Crystal & System & Method & Remark & C_Q(¹⁷O) [MHz] & Quadrupolar asymmetry parameter η$_Q$ \\
\hline
low-density non-crystalline InGaZnO$_4$ (mass density 5.53 g/cm³) & O atom (neighbours Ga at 1.83 Å (which has 4 O), In at 2.03 Å (6 O), In at 2.13 Å (5 O); 3.92 Å from the defect) at interstitial H (charge -1; as H on metal; nearest metals Ga at 1.5 Å, Ga at 2.5 Å, Ga at 2.6 Å, Zn at 3.2 Å and Ga at 3.4 Å) & r2SCAN & such values missed their lab check; a learned potential made the glass; usually not the lowest form at this charge; includes a lasting rearrangement of the glass & 4.40 & 0.49 \\
amorphous In-Ga-Zn oxide (In:Ga:Zn = 5:1:6) & O atom (bonded to 1 In and 3 Zn; 3.68 Å from the defect) at interstitial H (charge -1; as a hydroxyl; nearest metals Zn at 2.4 Å, Zn at 2.5 Å, In at 2.6 Å, In at 2.6 Å and In at 3.1 Å) & r2SCAN & such values missed their lab check; a learned potential made the glass; it may ionize in a larger cell; metals trap two of the electrons, and in HSE06 such forms are almost never as stable as charge +1; includes a lasting rearrangement of the glass & 2.58 & 0.27 \\